r²SCAN+rVV10 with HSE06 band edges gives Ge on As's site in CsAsSe2 [Pbca] an ε(0/1-) − Ev of 0.95 eV and an Ec − ε(0/1-) of 1.05 eV.